optPBE-vdW predicts that γ-CsPbI3 (+1% (001) biaxial strain) has a calculated smallest direct gap of 2.542 eV.
HSE06 predicts that MgZn3Y2Si4 (space group Fmmm) has a volume of 18.2 Å³ per atom.
PBEsol+D3 predicts that SrMg2Bi2 (space group I4/mmm) (biaxially strained by +2% in the (001) plane, cell otherwise fixed) has a calculated band gap of 0.00 eV.
HSE06+D3(BJ) predicts that ZrVBr6 (space group P-31m) (at 1.5 GPa) has a highest zone-centre vibration of the computed cell of 296.8 cm⁻¹ and a largest spin moment on one atom of 2.540 μB.
HSE06 gives AlN (space group F-43m) (strained +1.2% in shear between [001] and [110]) a calculated band gap of 4.50 eV. In experiments on unstrained AlN (zincblende, F-43m), the band gap is 5.34 eV.
HSE06 predicts that ordered CdS0.25Se0.75 (space group Pmn2_1) (at 6 gigapascals) has a calculated smallest direct gap of 1.916 eV.
BLYP gives LaPtAlSi2 (space group I4mm) a volume of 20.6 Å³ per atom.
PBEsol gives LaAl2Sb (space group P4/mmm) (remark: without LO-TO splitting) a highest zone-center phonon frequency of 234 cm⁻¹.
PBEsol predicts that Ti2ZnN (space group P6_3/mmc) (uniaxial strain ε = +1.2% along [1-100]) has a lowest optical phonon at the zone centre (negative if imaginary) of 83.59 cm⁻¹.
PBEsol gives SrCaS2 (space group R-3m) (+1% biaxial strain in the (10-10) plane) an energy relative to the unstrained cell of 1.646 meV/atom and a mean in-plane stress, positive in tension of 1.089 GPa.
MACE-MPA-0 (machine-learned potential) gives TaNb6Zn (space group Pm-3) a shear modulus (Hill average) of 57.55 GPa, a Young's modulus (Hill average) of 153.0 GPa, an elastic constant C11 of 248.2 GPa, an elastic constant C12 of 100.2 GPa, an elastic constant C44 of 48.61 GPa and a Poisson's ratio (Hill average) of 0.330.
LMBJ gives Ra4Sr2Se3S3 (space group C2) (remark: doubtful) a hole mass (harmonic mean over directions) of 0.826 m_e.
r²SCAN+rVV10 predicts that KNaMg2Ge4O10F2 (space group C2/m) has a mean electron effective mass of 0.44 electron masses.
PBEsol+U+D3(BJ)-ATM predicts that Mg6ZrO8 (space group Fm-3m) has a static dielectric constant of 12.1.
LDA predicts that AsTeCl (space group P63mc) has a volume of 25.3 Å³ per atom.
DD-RSH-CAM predicts that zinc-blende ZnSe (space group F-43m) (+1.5% uniaxial strain along [110]) has a calculated band gap of 2.91 eV. When ZnSe (F-43m) is measured, the band gap is 2.7 eV (p-type).
MACE-MPA-0+D3(BJ) (machine-learned potential) predicts that Cs2ZrSe3 (space group Cmcm) has a lowest optical phonon at the zone centre (negative if imaginary) of 23.52 cm⁻¹.
r2SCAN predicts that Zr2AlSi2 (space group C2/c) has a resistivity at 300 K of 27.6 μΩ cm.
HSE06 predicts that Nb5In (space group P4/mmm) (+3.6% biaxial strain in the (001) plane) has a volume of 19.2 Å³ per atom.
r2SCAN gives wurtzite CdS (space group P63mc) (+1.5% shear strain between [0001] and [1-100]) an energy relative to the unstrained cell of 0.261 meV/atom and a shear stress of 0.219 GPa.
HSE06+D3 gives BCl (space group P4_2/nmc) (at 2 gigapascals) a lowest optical phonon at the zone centre (negative if imaginary) of 41.73 cm⁻¹.
optB88-vdW gives TiIr (space group Cmmm) a formation energy of -0.92 eV per atom.
MACE-MPA-0 (machine-learned potential) predicts that Cs3ClBr2 (space group P-3m1) has a volume of 47.4 Å³ per atom.
SOGGA predicts that PSeBr (space group R3m) has a hole mass (harmonic mean over directions) of 0.527 m_e.